Computed values

reaction Rh(EtCp)(chd)* → Rh(cyclo[CH2CHCHCHCHCH])(EtCp)* + H* on Rh(111), chd: 1,3-cyclohexadiene
functional: rev-vdW-DF2
C-H distance in the transition state (breaking bond): 1.48 Å
magnitude of the transition state's imaginary frequency (rigid slab): 828 cm-1
net Bader charge on the adsorbate in the transition state: 0.16 e
zero-point correction to the forward barrier: -0.13 eV

reaction EtCpH* → (EtCp)* + H* on Al/Co-terminated CoAl(110), EtCpH: 1-ethylcyclopentadiene
functional: rev-vdW-DF2
C-H distance in the transition state (breaking bond): 1.48 Å
magnitude of the transition state's imaginary frequency (rigid slab): 843 cm-1
net Bader charge on the adsorbate in the transition state: -0.72 e
zero-point correction to the forward barrier: -0.13 eV